{"compound": "hydroxylated (101) face of α-cristobalite (SiO₂) bearing 4.9 Q³ silanols per nm²", "system": "etch step (*CH2)Si(CH3)3 + HF(g) + NH3(g) → *CH3 + NH3(g) + SiF(CH3)3(g) (HF breaking the last Si-C back bond, with NH3 as the proton's relay), cell area 1.63 nm²", "method": "RPBE//r2SCAN+rVV10", "remark": "r2SCAN+rVV10 missed its lab check on barriers; a barrierless path may exist; the saddle covers only part of the step", "barrier height ΔE‡ above the adsorbed pre-reaction complex [eV]": 2.22, "E_TS (relative to separated reactants) [eV]": 1.19, "reverse activation barrier with respect to the adsorbed final state [eV]": 3.02}